Simulation summary

spin-polarised G0W0 from r2SCAN predicts that Ni5Pd3O12 [R3] (start: r²SCAN) has a r²SCAN-based G₀W₀ offset of the lowest unoccupied d level above the conduction band edge of 0.00 eV.

spin-polarised G0W0 from r2SCAN gives iron trifluoride (FeF<sub>3</sub>) [P6<sub>3</sub>22] (start: r²SCAN) a r²SCAN-based G₀W₀ offset of the lowest unoccupied d level above the conduction band edge of 0.00 eV.

spin-polarised G0W0 from r2SCAN predicts that CrRhF<sub>6</sub> [R-3] (start: r²SCAN) has a r²SCAN-based G₀W₀ offset of the lowest unoccupied d level above the conduction band edge of 0.00 eV.

spin-polarised G0W0 from r2SCAN predicts that delafossite cuprous chromite (start: r²SCAN) has a r²SCAN-based G₀W₀ offset of the lowest unoccupied d level above the conduction band edge of 0.00 eV.

spin-polarised G0W0 from r2SCAN gives NiPdO3 [R-3] (start: r²SCAN) a r²SCAN-based G₀W₀ offset of the lowest unoccupied d level above the conduction band edge of 0.00 eV.

spin-polarised G0W0 from r2SCAN gives MgMnO<sub>3</sub> ilmenite (start: r²SCAN) a r²SCAN-based G₀W₀ offset of the lowest unoccupied d level above the conduction band edge of 0.00 eV.

spin-polarised G0W0 from r2SCAN gives La<sub>2</sub>TiVO<sub>6</sub> [P2<sub>1</sub>/c] (start: r²SCAN) a r²SCAN-based G₀W₀ offset of the lowest unoccupied d level above the conduction band edge of 0.00 eV.